{"formula": "willemite-II Si3N4", "xc": "PBEsol", "total energy with respect to the P63/m structure [meV/atom]": 83.98}